Task: estimate the transition-state theory on optB88-vdW//r²SCAN+rVV10 result for RuO4 adsorbed on a full inhibitor layer of methanesulfonic acid (bound by MeSO3H → CH3SO3* + ½ H2; 5.7 per nm²) on clean (0001) facet of Ru (surface cell area 1.57 nm²) (remark: not checked against measurements; each molecule is taken to wait as the bound ion; the adsorbed precursor is ionized, so this holds only at about one per cell; with estimated vibrations).
Answer: Arrhenius E<sub>des</sub> for intact molecular desorption at 250 °C 1.53 eV, log10 of the rate coefficient for molecular desorption in s⁻¹ at 150 °C -2.8, log10 of the rate coefficient for molecular desorption in s⁻¹ at 250 °C 0.7 and log10 of the rate coefficient for molecular desorption in s⁻¹ at 350 °C 3.0

Q: What does scalar-relativistic r²SCAN give for an isolated pair of neutral V and Rh atoms (lowest electronic state found, spin-unrestricted)?
A: The S² expectation value at an internuclear distance of 0.6 Å is 6.01, the S² expectation value at an internuclear distance of 0.7 Å is 2.03, the S² expectation value at an internuclear distance of 0.8 Å is 2.04, the S² expectation value at an internuclear distance of 0.9 Å is 2.05, the S² expectation value at an internuclear distance of 1 Å is 2.03 and the S² expectation value at an internuclear distance of 1.1 Å is 2.04.

Q: What does r²SCAN with HSE06 band edges give for Mo<sub>Ta</sub> in B-ditantalum pentoxide (C2/c) (remark: such peaks were too low in GaN)?
A: The peak photon energy emitted if hole capture by the 0 charge state is radiative is 2.12 eV.

Q: What does rev-vdW-DF2 give for an adsorbed copper cluster of 4 atoms on clean monoclinic ZrO<sub>2</sub>(-111) (unreacted with the surface) (remark: the same calculation in r2SCAN+rVV10 missed its lab check)?
A: The energy of the heaped or upright form less the flat-lying form is 0.30 eV.

Task: estimate the r²SCAN on HSE06 geometries result for C<sub>i</sub> in α-quartz silicon(IV) oxide (P3<sub>2</sub>21) (charge -1, spin 1/2, about C1 symmetry, nucleus: O with 2 Si at 1.61 to 1.63 Å, 2.87 Å from the atom with the most spin, the higher in isotropic coupling's size of 2 such) (remark: in a test radical the isotropic part was over 25% off the all-electron value).
Answer: ¹⁷O isotropic hyperfine coupling constant -6.92 MHz and b(¹⁷O) in A∥ = a + 2b -3.56 MHz

Task: estimate the r²SCAN+rVV10 result for Ga-Nb co-doped m-ZrO<sub>2</sub> (P21/c), 3.12 cat% Ga and 3.12 cat% Nb (fully relaxed Zr<sub>30</sub>GaNbO<sub>64</sub> supercell, one special quasi-random structure) (remark: not checked against measurements).
Answer: bulk modulus (Voigt–Reuss–Hill average) 169 GPa and shear modulus G (VRH) 89 GPa

Q: What does RPBE//rev-vdW-DF2 give for the reaction chain-C6* → 2 CCC* on Si-terminated CoSi2(111) (chain-C6: a chain of bare carbon atoms) (remark: not checked against measurements; the surface itself rearranges)?
A: The reaction energy for separately adsorbed reactants and products is 1.14 eV.

Task: estimate the HSE06 on r²SCAN geometries result for an H atom (neighbours In at 1.91 Å (which has 5 O), In at 2.13 Å (5 O), In at 2.44 Å (5 O); nearest O at 2.61 and 2.68 Å) at an O vacancy holding one H (charge +1; as H on metal; the missing O was bonded to 4 In; nearest metals In at 2.2 Å, In at 2.3 Å, In at 2.4 Å, In at 2.5 Å and In at 3.7 Å) in indium gallium oxide (amorphous, 1 In per 1 Ga) (remark: such values missed their lab check, which had only other elements; a learned potential made the glass).
Answer: ²H QCC (C_Q) 0.045 MHz and η<sub>Q</sub> 0.37

Q: What does HISS give for N_O in amorphous In-Ga-Zn-O (In:Ga:Zn = 3:2:1) (O site with Ga–O = 1.84 Å and In–O = 2.08, 2.11 Å before defect formation) (remark: a learned potential made the glass; not checked against measurements, and a related check on crystals missed; one site in one model)?
A: The reaction energy for filling the oxygen vacancy with ½N<sub>2</sub> (charge state 0 → -1, Fermi level at the CBM, negative if favorable) is 0.29 eV and the reaction energy for filling the oxygen vacancy with ½N<sub>2</sub> (charge state +2 → -1, Fermi level at the CBM, negative if favorable) is 0.38 eV.

Q: What does HSE give for V<sub>O</sub>-mediated S<sub>O</sub> diffusion in ferroelectric orthorhombic hafnium(IV) oxide (path: the lowest for long-range travel along one line, charge +2) (remark: a rival form or path lies close; not checked against measurements)?
A: The activation volume for migration (positive when the barrier increases with pressure) is 5.4 Å3, the biaxial strain sensitivity of the activation energy for migration, (001) plane, tension positive is -198 meV/% and the dE_m/dε (uniaxial stress ∥ [100], tensile ε > 0) is -95 meV/%.

Task: estimate the HSE result for a nearest-neighbor V<sub>C</sub>–V<sub>C</sub> pair in 4H-carborundum (at the h site of C and the k site of C, spin moment 1 μB in charge state +3 and 0 μB in charge state +2) (remark: the pair isn't bound at some charges; other motions may carry the capture; one vibration describes it poorly; such barriers missed their lab check, and real ones can be far lower).
Answer: Marcus barrier for electron capture in charge state +3 1.76 eV

Task: estimate the rev-vdW-DF2//r²SCAN+rVV10 result for MoCl<sub>5</sub> adsorbed on clean Si(100)-(2×2), primitive cell, buckled dimers (not dissociated, surface concentration 0.85E14 cm-2) (remark: the same calculation in r2SCAN+rVV10 missed its lab check; at best metastable, as a reacted form is lower in r2SCAN+rVV10).
Answer: adsorbate binding energy E<sub>b</sub> (more negative = stronger binding) -3.51 eV

Task: estimate the r²SCAN+rVV10 result for MoCl5 adsorbed on bare NiAl(110) (coverage 1.08 per nm², intact).
Answer: net atoms-in-molecules (Bader) charge on the adsorbate -1.92 e, change in work function on adsorption (ΔΦ) 1.19 eV and adsorbate magnetic moment, Hirshfeld spin analysis, magnitude 2.52 μB

Task: estimate the r²SCAN+rVV10 result for a free-standing (0001) film of 4 cation layers cut from hexagonal (P-3m1) La2O3 (indexed on a 3.9 × 3.9 × 6.1 Å cell, at +2% biaxial strain, bare) (remark: the same calculation in HSE06 missed its lab check; the k-mesh can miss a band edge).
Answer: bulk-referenced ionization potential (average of the two surfaces) 5.31 eV

Q: What does B2GP-PLYP-D3(BJ)//ωB97X-D3(BJ) give for the dissociative attachment process e + W(O)H2 → O + WH2⁻ in the gas phase (remark: not checked against measurements)?
A: The thermochemical onset at 0 K is 7.19 eV.

Q: What does r²SCAN+rVV10//rev-vdW-DF2 give for the reaction SiI3CH2CHCH2* → CH2CHCH2* + SiI3* on Si-terminated NiSi2(111) (remark: the same calculation in rev-vdW-DF2 missed its lab check; only an estimate, as no saddle converged)?
A: The energy barrier for the surface reaction from the adsorbed initial state is 1.38 eV and the E<sub>TS</sub> relative to the gas-phase reactant is -0.06 eV.